With r2SCAN with a full core hole, we obtain for a random O atom in amorphous In-Ga-Zn oxide (In:Ga:Zn = 10:1:1) (defect-free) (remark: such values missed their lab check; a learned potential made the glass) a site-to-site scatter of the normalized first moment of the O K-edge absorption spectrum (1σ, 32 sites) of 0.28 eV, a center of gravity of the O K-edge absorption between 528 and 548 eV, averaged over the 3 sites with 2 In and 1 Ga nearest neighbors (1 eV broadening, calibrated against the experimental ZnO peak) of 538.28 eV, a site-averaged O K-edge XANES centroid for O coordinated by 3 In (9 sites, range 528–548 eV, broadening 1 eV, aligned to the experimental ZnO peak) of 538.19 eV, a center of gravity of the O K-edge absorption between 528 and 548 eV, averaged over the 5 sites with 3 In and 1 Ga nearest neighbors (1 eV broadening, calibrated against the experimental ZnO peak) of 538.48 eV, a center of gravity of the O K-edge absorption between 528 and 548 eV, averaged over the 4 sites with 3 In and 1 Zn nearest neighbors (1 eV broadening, calibrated against the experimental ZnO peak) of 538.23 eV and a site-averaged O K-edge XANES centroid for O coordinated by 4 In (8 sites, range 528–548 eV, broadening 1 eV, aligned to the experimental ZnO peak) of 538.26 eV. With r2SCAN with a full core hole, we obtain for a random O atom in amorphous In-Ga oxide (In:Ga = 3:1) (defect-free) (remark: such values missed their lab check; a learned potential made the glass) a site-to-site scatter of the normalized first moment of the O K-edge absorption spectrum (1σ, 32 sites) of 0.26 eV, a center of gravity of the O K-edge absorption between 528 and 548 eV, averaged over the 8 sites with 2 In and 1 Ga nearest neighbors (1 eV broadening, calibrated against the experimental ZnO peak) of 538.39 eV, a site-averaged O K-edge XANES centroid for O coordinated by 3 In (6 sites, range 528–548 eV, broadening 1 eV, aligned to the experimental ZnO peak) of 538.12 eV, a center of gravity of the O K-edge absorption between 528 and 548 eV, averaged over the 5 sites with 3 In and 1 Ga nearest neighbors (1 eV broadening, calibrated against the experimental ZnO peak) of 538.31 eV, a site-averaged O K-edge XANES centroid for O coordinated by 4 In (6 sites, range 528–548 eV, broadening 1 eV, aligned to the experimental ZnO peak) of 538.29 eV and a center of gravity of the O K-edge absorption between 528 and 548 eV, averaged over the 6 sites with 1 In and 2 Ga nearest neighbors (1 eV broadening, calibrated against the experimental ZnO peak) of 538.54 eV.